compound  case  method  remark  minimum Hirshfeld spin population on a single amido ligand  highest Hirshfeld spin population of any NH2 group
gaseous SnH(NH2)3⁺  doublet, cation of: triamidohydridotin  ωB97X-D3(BJ)  -  0.01  0.95
gaseous HfCp(NH2)3⁻  doublet, anion of: triamido(cyclopentadienyl)hafnium  ωB97X-D3(BJ)  the ion is at best metastable  0.03  0.05
gaseous SnMe(NH2)3⁻  doublet, anion of: triamido(methyl)tin  ωB97X-D3(BJ)  the ion is at best metastable  0.00  0.22
gaseous GaMe(NH2)2⁺  doublet, cation of: diamido(methyl)gallium  ωB97X-D3(BJ)  -  0.06  0.92
gaseous GeF(NH2)3⁺  doublet, cation of: triaminofluorogermane  ωB97X-D3(BJ)  -  0.00  0.50
gaseous InH(NH2)2⁺  doublet, cation of: diamidohydridoindium  ωB97X-D3(BJ)  -  0.02  0.96